Computed values

Si vacancy on the Pd-terminated (112̄0) surface of Fe₂P-type Pd₂Si, non-reconstructed surface, lowest-γ termination by DFT-r2SCAN (remark: not checked against measurements; its lowest form is Pd vacancy plus Pd on Si's site; a lower path may exist; this ideal face wouldn't be stable in equilibrium; the crystal distorts easily, so it may depend on the cell) => ν_imag at the saddle point (magnitude), along [001] 1.2 THz
alpha-Al₂O₃ (#167), hafnium-hydrogen pair (Hf_{Al}–Hᵢ), charge +1, spin 1/2, about C1 symmetry, nucleus: H with 2 O at 1.78 to 2.03 Å, 1 Hf at 1.92 Å and 1 Al at 1.93 Å, part of the defect and with the most spin by DFT-HSE06 (remark: this charge is never the stable one) => ¹H isotropic hyperfine coupling constant 1187 MHz, electron–nuclear dipolar coupling A_dip of ¹H (A∥ = A_iso + 2A_dip) 13.0 MHz, spin density integrated over the atom's Voronoi cell 0.581 electrons, s-projected spin magnetization within the atom's PAW sphere 0.309 electrons, p-orbital spin population in the atom's PAW sphere 0.004 electrons
a-GaZnO (Ga:Zn = 1:1), O atom (bonded to 2 Ga and 1 Zn; to 2 Ga and 2 Zn without the defect; 3.12 Å from the defect) at an O vacancy (charge +2; the missing O was bonded to 1 Ga and 3 Zn; nearest metals Ga at 2.2 Å, Zn at 2.7 Å, Zn at 2.8 Å, Zn at 2.8 Å and Zn at 3.1 Å) by DFT-r2SCAN (remark: such values missed their lab check; a learned potential made the glass; includes a lasting rearrangement of the glass) => ¹⁷O QCC (C_Q) 6.09 MHz, η (EFG) 0.54
t-BaTiO₃(001) (space group P4mm) between Ru-terminated RuAl(001) electrodes in short circuit, abrupt interfaces, CsCl-type RuAl strained to match a single-domain, TiO₂-terminated film of 17 cation planes by self-consistent HSE06 on r2SCAN+rVV10 geometries (remark: the same calculation in HSE06 missed its lab check; the electrode is strained by up to 5.9%; carriers spilled into the film in r2SCAN+rVV10, so barriers and fields reflect a pinned band edge, not the interface; a hybrid is unreliable in the metal) => conduction-band offset from the electrode Fermi level (P away from the interface) 1.07 eV, electron SBH at the interface on the head side of the polarization vector 0.24 eV, p-type Schottky barrier with polarisation pointing away from the interface 2.24 eV, depth of the valence-band maximum below the electrode Fermi level (P toward the interface) 3.08 eV
clean (1̄11) face of m-HfO₂, reaction TiCl4 → TiCl3* + Cl* (dissociative adsorption), cell area 1.31 nm² by HSE06-D3(BJ)//r2SCAN+rVV10 => computed electronic gap of the thin slab model with its surface states prior to the reaction step 5.62 eV, E_HOMO − E_vac of the slab before the reaction step -7.55 eV, pre-reaction slab LUMO (vs. vacuum) -1.94 eV, computed band gap of the thin slab at the transition state (surface states included) 3.49 eV, computed electronic gap of the thin slab model with its surface states after reaction and before any product desorbs 3.68 eV
In-Ga-Zn oxide (amorphous, 2:1:3 metal atomic ratio), O atom (bonded to 3 In and 1 Zn; 3.41 Å from the defect) at an O vacancy holding one H (charge +1; as H on metal; the missing O was bonded to 2 In and 2 Zn; nearest metals Zn at 2.0 Å, In at 2.3 Å, In at 2.3 Å, Zn at 3.0 Å and Zn at 3.1 Å) by HSE06 on r2SCAN geometries (remark: such values missed their lab check; a learned potential made the glass) => ¹⁷O QCC (C_Q) 2.28 MHz
gas-phase reaction Mo(NH₂)₃Cl + NH₃ → Mo(NH₂)₄ + HCl by ωB97M-V//ωB97X-D3(BJ) (remark: this method missed its lab check on transition metals' reaction enthalpies) => enthalpy change from reactants to products at 298 K 85.2 kJ/mol, ΔG_rxn (100 °C, 1 bar) 97.8 kJ/mol, ΔG_rxn (200 °C, 1 bar) 101.1 kJ/mol, ΔG_rxn (300 °C, 1 bar) 104.4 kJ/mol, ΔG_rxn (400 °C, 1 bar) 107.6 kJ/mol
H/Si(100)-(2×1) (1 H per dimer atom, then H → I at 5.1 nm⁻²), recoil ejection of I from the surface, momentum imparted along the outward normal to the topmost atom, I, held to the surface by 1 I-Si bond, 1.18 nm² surface cell at 0 K by r2SCAN+rVV10 on r2SCAN geometries (remark: the same calculation in r2SCAN missed its lab check on differences between elements' cohesive energies) => energy to remove a neutral I atom to infinity without relaxation 3.11 eV